According to r2SCAN, interstitial B in CaPd3 [P-4m2] has a binding energy of one added B atom of 0.43 eV, a volume that one added B atom takes up of 10.1 Å³ and a change of the cell's net moment with one B atom added of 0.00 μB.
According to r2SCAN, a B interstitial (B_i) in alpha-MgPd3 has a binding energy of one added B atom of 1.67 eV, a volume that one added B atom takes up of 9.3 Å³ and a change of the cell's net moment with one B atom added of 0.00 μB.
At the r2SCAN level, interstitial B in Pd3Ag [Pm-3m] shows a binding energy of one added B atom of 1.57 eV, a volume that one added B atom takes up of 7.8 Å³ and a change of the cell's net moment with one B atom added of -2.61 μB.